DFT results

a mean-field microkinetic model on optB88-vdW//rev-vdW-DF2 (worse than guessing on published processes) gives ABC-type thermal ALD of Ir on Ir(111) (A = IrCp(CO)2, B = O$_{2}$, C = NH$_{3}$) (doses: 10 Pa for 2 s then 100 Pa for 10 s then 100 Pa for 10 s, with 5 s purges) (remark: this model missed its lab check; the precursor already loosens a ligand as it lands; the model has no sink for the precursor's carbon, so any that stays limits growth; no sign that the precursor is stable; near this end, the outcome rests on a by-product's vapour pressure, which is very unsure) an upper bound of the ALD temperature window, 50–400 °C scan of 400 °C. ωB97X-D3(BJ) predicts that gaseous Rh(NH2)3⁻ (doublet, anion of: triamidorhodium) has a center-to-ligand d$_{min}$(Rh–N) of 1.947 Å, a longest Rh–N distance from the central atom to a ligand of 1.969 Å, a minimum bond angle θ(N–Rh–N) of 101 degrees and a ∠(N–Rh–N)_max of 140 degrees.